DFT results

Compound; Space group; Method; Density of states N(E) averaged over approximately E_F ± 0.2 eV [states/eV per atom]; Hill shear modulus [GPa]; Polycrystalline Young's modulus (Hill) [GPa]; Elastic stiffness c11 [GPa]; Elastic stiffness c12 [GPa]; Elastic stiffness c13 [GPa]
hexagonal V2GaB; P6_3/mmc; DFT-r2SCAN; 0.343; 111.6; 274.4; 292.6; 103.1; 109.5